DFT results

[GFN1-xTB (tight binding)] GeSi3 (R3m, no. 160), under biaxial strain of +1.5% in the (0001) plane: energy relative to the unstrained cell = 5.187 meV/atom, mean in-plane stress, positive in tension = 2.398 GPa
[DFT (LDA)] rutile (TiO2), under biaxial strain of +3.6% in the (001) plane: energy relative to the unstrained cell = 29.88 meV/atom, mean in-plane stress, positive in tension = 12.48 GPa
[MEAM (force field)] Si7C3 (R3m, no. 160), biaxially strained by +1.5% in the (0001) plane, cell otherwise fixed: energy relative to the unstrained cell = 5.637 meV/atom, mean in-plane stress, positive in tension = 4.243 GPa
[PET-OMAD-S (machine-learned potential)] Mo4Ti4C5 (Cm, no. 8), under biaxial strain of -1% in the (010) plane: energy relative to the unstrained cell = 3.252 meV/atom, mean in-plane stress, positive in tension = -4.419 GPa
[PET-OMat-S+D3(BJ) (machine-learned potential)] GaIn2As3 (P3m1, no. 156), under biaxial strain of +1.5% in the (0001) plane: energy relative to the unstrained cell = 4.269 meV/atom, mean in-plane stress, positive in tension = 1.664 GPa
[BLYP] CdSiMoO6 (P312, no. 149), +3.6% strain along [1-100], no Poisson relaxation: energy relative to the unstrained cell = 11.68 meV/atom, uniaxial stress, positive in tension = 8.201 GPa
[MACE-MPA-0 (machine-learned potential)] Co4WTi (F-43m, no. 216), uniaxial [110] strain of -2%: energy relative to the unstrained cell = 3.489 meV/atom, uniaxial stress, positive in tension = -4.580 GPa
[DFT-PBE] Ga6PAs2Sb3 (Pm), +0.75% uniaxial strain along [001]: energy relative to the unstrained cell = 0.353 meV/atom, uniaxial stress, positive in tension = 0.660 GPa
[MACE-MPA-0 (machine-learned potential)] K3CO3F (R-3c, no. 167), under biaxial strain of -2% in the (10-10) plane: energy relative to the unstrained cell = 1.995 meV/atom, mean in-plane stress, positive in tension = -0.972 GPa
[PET-MAD-S 1.6 (machine-learned potential)] TaSiC2 (P63mc), +1.5% biaxial strain in the (0001) plane: energy relative to the unstrained cell = 6.469 meV/atom, mean in-plane stress, positive in tension = 5.442 GPa
[SevenNet-0 (machine-learned potential)] Tb3Al (Pm-3m), +1% uniaxial strain along [111]: energy relative to the unstrained cell = 0.285 meV/atom, uniaxial stress, positive in tension = 0.333 GPa
[DFT-PBE] wurtzite AlN (P63mc), +1.12% shear strain between [1-100] and [0001]: energy relative to the unstrained cell = 0.467 meV/atom, shear stress = 1.258 GPa
[MACE-MPA-0 (machine-learned potential)] Ba2TiMnSb4 (I-4m2), +1.5% shear strain between [110] and [001]: energy relative to the unstrained cell = -0.592 meV/atom, shear stress = 0.281 GPa
[PW91] low quartz (SiO2), under biaxial strain of -0.8% in the (0001) plane (remark: doubtful: it includes the strain energy of another functional's geometry): energy relative to the unstrained cell = 4.662 meV/atom
[DFT-PBEsol] monoclinic InGaO3 (C2/m), -1.6% biaxial strain in the (001) plane: energy relative to the unstrained cell = 5.823 meV/atom, mean in-plane stress, positive in tension = -4.441 GPa
[DFT-PBEsol] Rb6ClBr5 (C2/m, no. 12), biaxially strained by +1% in the (100) plane, cell otherwise fixed: energy relative to the unstrained cell = 0.709 meV/atom, mean in-plane stress, positive in tension = 0.403 GPa
[Stillinger-Weber (force field)] Zn3HgS4 (Pm, no. 6), under biaxial strain of +3% in the (010) plane: energy relative to the unstrained cell = 11.13 meV/atom, mean in-plane stress, positive in tension = 2.653 GPa
[PET-OMat-S (machine-learned potential)] AgMo (P4/mmm, no. 123), under biaxial strain of +1.2% in the (001) plane: energy relative to the unstrained cell = 4.053 meV/atom, mean in-plane stress, positive in tension = 3.192 GPa
[DFT (LDA)] In2S3 (R-3m), +1.5% biaxial strain in the (0001) plane: energy relative to the unstrained cell = 4.375 meV/atom, mean in-plane stress, positive in tension = 2.163 GPa
[PET-OMat-S (machine-learned potential)] BaTeF6 (Fdd2, no. 43), +2% strain along [010], no Poisson relaxation: energy relative to the unstrained cell = 1.123 meV/atom, uniaxial stress, positive in tension = 0.990 GPa
[PET-MAD-S 1.6 (machine-learned potential)] Al2NP (P3m1, no. 156), biaxially strained by +2% in the (0001) plane, cell otherwise fixed: energy relative to the unstrained cell = 9.362 meV/atom, mean in-plane stress, positive in tension = 4.748 GPa
[DFT-PBEsol] AlSc2YN4 (C2, no. 5), under biaxial strain of +1.5% in the (100) plane: energy relative to the unstrained cell = 6.984 meV/atom, mean in-plane stress, positive in tension = 6.595 GPa
[PET-OMat-S (machine-learned potential)] AlCu2Sb (Pmn21, no. 31), uniaxial [001] strain of +1.5%: energy relative to the unstrained cell = 1.162 meV/atom, uniaxial stress, positive in tension = 1.393 GPa
[PET-OMat-S (machine-learned potential)] Sn2CSi (P3m1, no. 156), uniaxial [0001] strain of -1.2%: energy relative to the unstrained cell = 1.468 meV/atom, uniaxial stress, positive in tension = -1.820 GPa
[MACE-MPA-0 (machine-learned potential)] CoNi3Si8 (Cmmm), -0.5% biaxial strain in the (001) plane: energy relative to the unstrained cell = 0.569 meV/atom, mean in-plane stress, positive in tension = -1.382 GPa
[SevenNet-0 (machine-learned potential)] Zn2SSe (P3m1, no. 156), under biaxial strain of +3% in the (0001) plane: energy relative to the unstrained cell = 14.14 meV/atom, mean in-plane stress, positive in tension = 3.316 GPa
[GFN1-xTB (tight binding)] Si7Ge3Sn4 (Imm2, no. 44), +1.5% strain along [010], no Poisson relaxation: energy relative to the unstrained cell = 1.993 meV/atom, uniaxial stress, positive in tension = 1.619 GPa
[PBE+D3(BJ)] GaSb, uniaxial [001] strain of +3%: energy relative to the unstrained cell = 4.490 meV/atom, uniaxial stress, positive in tension = 1.745 GPa
[DFT-PBE] MnTe (P63/mmc, no. 194), under biaxial strain of -1.5% in the (0001) plane: energy relative to the unstrained cell = 3.162 meV/atom, mean in-plane stress, positive in tension = -1.361 GPa
[SevenNet-0 (machine-learned potential)] Bi2TiAlO6 (Amm2), +1% uniaxial strain along [010]: energy relative to the unstrained cell = 0.594 meV/atom, uniaxial stress, positive in tension = 1.539 GPa
[MACE-MPA-0 (machine-learned potential)] TiNaSi2O6 (C2/c, no. 15), +1.5% strain along [100], no Poisson relaxation: energy relative to the unstrained cell = 1.412 meV/atom, uniaxial stress, positive in tension = 2.620 GPa
[PBE+D3(BJ)] SnHfS3Se (Cm, no. 8), under biaxial strain of -1% in the (001) plane: energy relative to the unstrained cell = 1.459 meV/atom, mean in-plane stress, positive in tension = -0.956 GPa